{"compound": "GeIrLaSnZn", "space_group": "P4/nmm, tetragonal", "method": "r²SCAN", "magnetic moment [μB/atom]": 0.0}